Task: estimate the r²SCAN+rVV10 result for the 180° domain boundary on (10-10) in wurtzite AgI (IDB* boundary on {10-10}, -3% equibiaxial strain ⊥ c).
Answer: mean Ag bond length in the bulk-like region of a domain 2.808 angstrom and mean bond distance around Ag atoms at the domain wall 2.877 angstrom

Q: What does RPBE on r²SCAN geometries give for a W interstitial (W(i)) in hexagonal tantalum silicide TaSi2 (space group P6222) (remark: not checked against measurements)?
A: The solution energy of W relative to bulk W is 5.31 eV.

Task: estimate the HSE06 result for wurtzite ZnO co-doped with Li (4.17% of cation sites) and B (4.17% of cation sites) (σ = 0, monodomain, single SQS configuration, Zn44Li2B2O48) (remark: the same calculation in r2SCAN+rVV10 missed its lab check).
Answer: piezoelectric strain constant d33 9.2 pm/V, piezoelectric strain constant d31 -4.5 pm/V, piezoelectric strain constant d15 -9.4 pm/V and film piezoelectric modulus d33,f under substrate clamping, along c 5.13 pm/V

Task: estimate the HSE06 ΔSCF on r²SCAN+rVV10 geometries result for a Si atom (in SiH; bonded to H, and to 3 O of the surface) of reacted SiH2I2 (split into SiH (on O), H (on Al) and 2 × I (on Al)) on bare, unpassivated (0001) surface of the α polymorph of Al2O3 (at a coverage of 0.73/nm²) (remark: its lab check passed, but had no case like this; other products may be lower).
Answer: Si 2p3/2 BE (vs. E_vac of the adsorbate-free surface, one-point calibration to experiment) 106.67 eV

Task: estimate the optB88-vdW//rev-vdW-DF2 result for Si2Cl6 adsorbed on Si-terminated NbSi2(10-12) (remark: the same calculation in rev-vdW-DF2 missed its lab check on binding energies).
Answer: Gibbs adsorption energy within the harmonic approximation at 200 °C and 10 Pa 0.64 eV, Gibbs adsorption energy within the harmonic approximation at 300 °C and 10 Pa 0.90 eV and Gibbs adsorption energy within the harmonic approximation at 400 °C and 10 Pa 1.16 eV

Task: estimate the r²SCAN+rVV10 result for initially bare Cu(100), after adsorbing 1.0 Br per nm² (1.01 nm² cell).
Answer: average Bader charge, before surface modification, on surface Cu atoms that receive 1 added Br -0.02 e, ⟨q_Bader⟩ after modification, surface Cu coordinated by 1 added Br 0.10 e, mean interatomic distance, prior to modification, along the Cu–Cu back bonds that stay intact, for surface Cu binding 1 added Br 2.499 angstrom and mean Cu–Cu back-bond length after modification, intact back bonds of surface Cu bonded to 1 added Br 2.525 angstrom

Q: What does ωB97M(2)//PBE0-D3(BJ) give for the gas-phase reaction TaCl4(NiPr2) → TaHCl4 + iPrN=CMe2 (remark: not checked against measurements; the saddle lies below the separated products)?
A: The one-step activation enthalpy at 298 K is 183.8 kJ/mol.

Q: What does PBEsol ΔSCF on r²SCAN+rVV10 geometries give for a surface Ga atom (bonded to 4 O, and to C of the adsorbate; 0.9 Å below the adsorbate-free surface's top heavy atom) beside intact adsorbed InCp on amorphous InGaZnO4 with a surface OH density of 6.9 nm⁻² (at a coverage of 0.86/nm²) (remark: its lab check passed, but had no case like this; one small patch, and a learned potential made the glass; the surface is metastable, as it has a lower form; partly dissociated, with a bond stretched by over 18%)?
A: The ΔE_B(Ga 2p3/2) relative to the substrate line is 0.12 eV.

Task: estimate the ωB97M-V//ωB97X-D3(BJ) result for the gas-phase reaction Si(CH3)2(N(CH3)2)2 + cyclo[OSiH2OSiH2OSiH2] → Si(CH3)2(N(CH3)2)(OSiH2OSiH2OSiH2N(CH3)2) (second reactant: a molecular model of a siloxane ring of three Si; surface modeled: silica) (remark: not checked against measurements).
Answer: enthalpy change from reactants to products at 298 K -55.4 kJ/mol, free enthalpy of reaction Δ_rG at 100 °C and 1 bar 7.5 kJ/mol, free enthalpy of reaction Δ_rG at 200 °C and 1 bar 24.9 kJ/mol, free enthalpy of reaction Δ_rG at 300 °C and 1 bar 42.2 kJ/mol and free enthalpy of reaction Δ_rG at 400 °C and 1 bar 59.4 kJ/mol

Q: What does transition-state theory on rev-vdW-DF2//r²SCAN+rVV10 give for the reaction Hacac → acac* + H* (by O-H scission; Hacac = acetylacetone (enol)) on bare Pt(111) (1.07 nm² cell, gas at 10 Pa) (remark: this method missed its lab check on sticking probabilities; assumes that the H is carried off; its electronic state is in doubt)?
A: The log10 of the net rate per site in s⁻¹ at 150 °C, ignoring competing reactions is 4.4, the log10 of the net rate per site in s⁻¹ at 250 °C, ignoring competing reactions is 4.1, the log10 of the net rate per site in s⁻¹ at 350 °C, ignoring competing reactions is 3.6 and the log10 of the net rate per site in s⁻¹ at 450 °C, ignoring competing reactions is 3.1.

Q: What does B2GP-PLYP-D3(BJ)//ωB97X-D3(BJ) give for the reaction BF(OH2)(g) + e⁻ → BF(g) + H2O⁺(g) + 2e⁻ (remark: not checked against measurements; the neutral has a lower form)?
A: The thermodynamic energy threshold E_thr at 0 K is 12.52 eV.

Q: What does HSE06 on r²SCAN+rVV10 geometries give for Pca2₁ ZrO2 with 3.12% Be on cation sites, compensated by vacancies on 1.56% of O sites (cell relaxed to zero stress, single Zr31BeO63 SQS, all units switched together via the tetragonal structure) (remark: not checked against measurements)?
A: The polarization reversal barrier is 21.4 meV per formula unit.

Task: estimate the ωB97X-D3(BJ) result for gaseous GeMeEt⁻ (doublet, anion of: ethyl(methyl)germanium).
Answer: Ge–C distance (center to ligand) 2.052 angstrom and bond angle ∠(C–Ge–C) 94 °

Q: What does HSE06 on r²SCAN geometries give for a Zn atom (neighbours O at 1.92, 1.98, 1.99 and 2.05 Å; H at 1.79 Å; nearest metal Ga at 2.96 Å; 1.79 Å from the defect) at interstitial H (charge 0; as H on metal; nearest metals Zn at 1.8 Å, Zn at 1.9 Å, Zn at 2.2 Å, Zn at 2.6 Å and Zn at 2.8 Å) in amorphous Ga-Zn oxide (Ga:Zn = 1:1) (remark: a learned potential made the glass; the structure isn't a minimum in HSE06; the isotropic part lacks core polarization; this form is never the stable one in HSE06)?
A: The ⁶⁷Zn isotropic hyperfine parameter A_iso is -43.5 MHz, the ⁶⁷Zn hyperfine tensor eigenvalue closest to zero is -26.5 MHz, the intermediate-magnitude principal value of the ⁶⁷Zn hyperfine tensor is -44.9 MHz and the ⁶⁷Zn HFC tensor principal value of greatest magnitude is -58.9 MHz.

Q: What does B2GP-PLYP-D3(BJ)//ωB97X-D3(BJ) give for the gas-phase dissociation Pd(allyl)F → PdF + allyl (remark: not checked against measurements)?
A: The BDE at 0 K is 3.08 eV.

Q: What does transition-state theory on r²SCAN+rVV10 (no better than guessing on published processes) give for the initial uptake of tetrakis(dimethylamido)hafnium after the inhibitor benzaldehyde (100 Pa; a layer with a one-molecule gap in each cell wherever it stays) on pristine W(110) compared with an amorphous Si3N4 surface carrying 4.3 NH2 and 4.3 NH groups per nm² (p_precursor = 10 Pa) (remark: this method missed its lab check on sticking probabilities; first steps on ideal surfaces, not a film's selectivity; one patch of a glass that a learned potential made; the slab has a lower form; this approach missed its lab check on selectivity; uptake on W(110) may be too high)?
A: The log10 of the W(110)/Si3N4 uptake rate ratio at 150 °C is 0.8, the log10 of the W(110)/Si3N4 uptake rate ratio at 250 °C is 2.3 and the log10 of the W(110)/Si3N4 uptake rate ratio at 350 °C is 3.5.

Q: What does r²SCAN+rVV10//rev-vdW-DF2 give for C/MoSi2(110) (atomic adlayer, tetragonal substrate, Mo/Si termination) (simulation cell of 1.25 nm² in the surface plane) (remark: not checked against measurements; the surface itself rearranges; at best metastable in rev-vdW-DF2; may be far too high, as forms that rebuild the surface were set aside)?
A: The mean reaction energy per adsorbate for forming the adlayer from CH4(g) and H2(g), at 9.6 nm⁻² is 2.67 eV.

Q: What does HSE06 give for one H substituting for O in amorphous In-Ga-Zn oxide (In:Ga:Zn = 4:2:3) (N = 3 sites, environment 3 In + 1 Zn, mean) (remark: a learned potential made the glass; not checked against measurements)?
A: The H incorporation energy per atom in the vacancy, referenced to H2 gas, charge 0 when empty and +1 when filled, Fermi level at the CBM (negative is favorable) is -0.61 eV.

Q: What does HSE06-D3(BJ)//r²SCAN+rVV10 give for the reaction MoCp2H2 → MoH(C5H5)2* + H* (MoCp2H2 = bis(cyclopentadienyl)dihydridomolybdenum) on native oxide of molybdenum, modeled as amorphous MoO3 with 4.1 OH per nm² (lateral cell area: 1.46 nm²) (remark: r2SCAN+rVV10 missed its lab check on barriers; one patch of a glass that a learned potential made; the path was followed in a higher electronic state)?
A: The transition-state energy relative to the adsorbed state is 1.62 eV and the transition-state energy referenced to the reactants at infinite separation is -0.80 eV.

Task: estimate the CCSD(T)//ωB97X-D3(BJ) result for the gas-phase dissociative ionization e⁻ + PtMe3(OH) → PtMe3⁺ + OH + 2 e⁻ (remark: not checked against measurements).
Answer: thermodynamic energy threshold E_thr at 0 K 9.69 eV

Task: estimate the PBEsol + Boltzmann transport with a constant relaxation time result for MgCu2-type BaPt2 (r²SCAN geometry) (remark: the same calculation in r2SCAN missed its lab check on Hall coefficients for a constant mean free path; the mean Hall coefficient's sign depends on the scattering that is assumed).
Answer: weak-field ordinary Hall coefficient at 295 K 1.27 ×10⁻¹⁰ m³/C

Q: What does PBEsol give for the band of the antisymmetric deformation of SiH3 bonded to Si (2 modes per cell) at the reacting site after the step SiH4(g) → SiH3* + H* (at two neighbouring top atoms (bare Si and bare Si)) on Si(111) slab with H atoms on the remaining surface sites (lateral cell size 1.2 nm²) (remark: not checked against measurements; the product may have lower forms)?
A: The IR intensity per cell with the field normal to the surface is 0.0 km/mol.

Task: estimate the HSE06 (relaxed in HSE06) result for a-In-Zn-O (In:Zn = 1:3) containing an O_i defect (at a site where it rests at charge 0 as a peroxide ion, with O bonded to Zn at 2.07 Å, In at 2.28 Å, In at 2.41 Å, and O bonded to Zn at 2.05 Å, Zn at 2.10 Å, In at 2.22 Å) (remark: a learned potential made the glass; not checked against measurements, and a related check on crystals missed; one site in one model).
Answer: double acceptor level (2-/-) below E_c 0.80 eV and double acceptor level (2-/-) above E_v 1.22 eV

Task: estimate the r²SCAN + Landauer transport result for Cu at the Σ3 (111)[1-10] symmetric tilt grain boundary in bcc Mo (substituting for Mo, 1.45 solute atoms per nm²) (remark: this method missed its lab check on pure metals' clean boundaries; may not be converged).
Answer: additional specific resistance due to the solute 0.001 fΩ m², resistance-area product 0.787 fΩ m², electron reflection coefficient R (mean) 48.8 % and Landauer–Büttiker conductance per unit area 0.6197 ×10¹⁵ S/m²